First-principles data

Q: What does PET-OMat-S (machine-learned potential) give for FeF3 [Pm-3m] ((001) in-plane biaxial strain of +1.6%, no out-of-plane cell relaxation)?
A: The strain energy Es is 6.051 meV/atom and the mean in-plane stress σ∥ (positive = tensile) is 3.896 GPa.

Q: What does WC give for TaMoS2Se2 [P3m1] ((0001) biaxial strain, ε = +3%) (remark: doubtful: the average over energy may be far from the value at the Fermi level itself, and can even change the other way)?
A: The electronic DOS in a window of about ±0.4 eV centered on the Fermi energy is 0.376 states/eV per atom.

Task: estimate the PBE+U result for Ca3GdNiO6 [R-3c].
Answer: largest atomic spin magnetic moment 6.840 μ_B

Q: What does HSE06@PBE give for BaSnZr2O6 [Pmm2] ((010) biaxial strain, ε = -3.6%)?
A: The computed minimum direct band gap is 4.050 eV.